[DFT-r2SCAN] CoNiPd [I4mm]: average interband dielectric loss factor ε″ over the 800–2500 nm band = 50
[r2SCAN+rVV10] Pt3RhTe8 [No. 12]: average volume per atom = 24.8 Å3/atom
[DFT-r2SCAN] Ti5Mo3 [Pmm2]: shortest Ti–Mo bond length = 2.67 Å, shortest Mo–Mo bond length = 2.70 Å
[DFT-r2SCAN] YNiIrGe2 [No. 119]: mean atoms-in-molecules (AIM) charge on Y = 1.75 e, mean atoms-in-molecules (AIM) charge on Ni = -0.11 e, mean atoms-in-molecules (AIM) charge on Ir = -1.15 e, mean atoms-in-molecules (AIM) charge on Ge = -0.24 e